| Compound | System | Method | Result |
|---|---|---|---|
| pristine W(110) | reaction MoO2Cl2 → MoO2Cl* + Cl* at a full inhibitor layer of butanal (bound by butanal → C4H7O* + ½ H2; 4.0 per nm²), slab cell with a surface area of 1.48 nm² | r²SCAN+rVV10 | Mo–Cl distance of the forming or breaking bond in the activated complex 2.51 angstrom; Mo–W distance of the forming or breaking bond in the activated complex 3.67 angstrom; Cl–W distance of the forming or breaking bond in the activated complex 3.03 angstrom |
| pristine Pt(111) | reaction MoCl5 → MoCl4* + Cl* at a full inhibitor layer of acetylacetone (enol) (bound by Hacac → C5H7O2* + ½ H2; 2.4 per nm²), less one molecule per cell,, slab cell with a surface area of 1.67 nm² | r²SCAN+rVV10 | Mo–Cl distance of the forming or breaking bond in the activated complex 3.21 angstrom; Mo–Pt distance of the forming or breaking bond in the activated complex 2.54 angstrom; Cl–Pt distance of the forming or breaking bond in the activated complex 2.48 angstrom |